First-principles data

Co9WVTi (R3m), (11-20)-plane biaxial strain: -1.2%
functional: r2SCAN
out-of-plane strain ε⊥ for the (11-20) orientation: 0.881 %

MnTa2 (I4/mmm)
functional: HSE06
formation energy: 0.25 eV per atom

Ge3SeTe2 (P3m1)
functional: rev-vdW-DF2
stiffness matrix element C13: 22.85 GPa
stiffness matrix element C33: 43.10 GPa
stiffness matrix element C44: 31.95 GPa
Poisson's ratio (Hill): 0.216
polycrystalline longitudinal sound velocity: 3.553 km s⁻¹
speed of sound (shear waves, polycrystal): 2.138 km s⁻¹

BiNiBaO6 (P312)
functional: PBEsol
remark: doubtful: the average over energy may be far from the value at the Fermi level itself, and can even change the other way
density of states within about 0.2 eV of the Fermi energy: 0.958 states/eV per atom